Computed values

[HSE12] CuBa₂S₃ [No. 71]: N(E) within ~0.2 eV of EF = 0.087 states/eV per atom